First-principles data

ilmenite-type ZnGeO₃, at 1.5 GPa
functional: DFT (PBEsol)
effective mass of electrons: 0.24 m₀

AgPO₃ (R3m)
functional: WC
effective mass of electrons: 0.42 m₀

ZrSnSr₂O₆ (Amm2)
functional: DFT (PBE)
effective mass of electrons: 0.31 m₀

K2S2O4ClF (Pm)
functional: DFT (r2SCAN)
remark: doubtful
effective mass of electrons: 0.48 m₀

cubic perovskite SnPbO₃ (Pm3̄m), at 6 GPa
functional: DFT-LDA
effective mass of electrons: 0.22 m₀

Ga₅In₂N₇ (I4̄m2)
functional: DFT-LDA
effective mass of electrons: 0.11 m₀

AlZn₂CuS₄ (I4̄2m)
functional: PW91
effective mass of electrons: 0.20 m₀

ordered In₀.₂₅Ga₀.₇₅S (P3m1), +1% biaxial strain in the (0001) plane
functional: r²SCAN+rVV10
effective mass of electrons: 0.20 m₀

ordered MoSe₀.₂₅S₁.₇₅ (Cm), +2.25% biaxial strain in the (001) plane
functional: PBE+D3(BJ)
remark: doubtful
effective mass of electrons: 0.66 m₀

Zn₃HgS₃Se (P3m1)
functional: DFT (PBEsol)
effective mass of electrons: 0.11 m₀

TiS₂ (I4̄2d), at 1 GPa
functional: DFT (PBEsol)
effective mass of electrons: 1.26 m₀
experiment: TiS2 (C6, P-3m1): electron mass 1.5 m_e (single crystal, 9e+20 carriers per cm³, 298 K, n-type, Ti-rich)

ordered Mg₀.₂Zn₀.₈O (C2/m), +0.75% uniaxial strain along [001]
functional: DFT (PBEsol)
effective mass of electrons: 0.21 m₀

ZrSn₂S₅Se (P3m1)
functional: PBE+D3(BJ)
effective mass of electrons: 0.62 m₀

Sn₂PbBaO₆ (P4/mmm), at 10 GPa
functional: DFT (PBEsol)
effective mass of electrons: 0.26 m₀

LaLiSb₂O₇ (I4̄m2), -1.5% biaxial strain in the (001) plane
functional: SCAN
effective mass of electrons: 0.31 m₀

Ba2TiSnO6 (P4/mmm), +3% uniaxial strain along [100]
functional: DFT (PBEsol)
effective mass of electrons: 0.39 m₀